{"compound": "amorphous InGaZnO4", "system": "In atom (bonded to 5 O; 3.43 Å from the defect) at interstitial H (charge +1; as a hydroxyl; nearest metals Zn at 2.3 Å, Ga at 2.5 Å, Zn at 2.6 Å, Ga at 2.7 Å and Zn at 3.4 Å)", "method": "LAK on r2SCAN geometries", "remark": "such values missed their lab check, which had only other elements; a learned potential made the glass", "quadrupole coupling constant C_Q of ¹¹⁵In [MHz]": 308}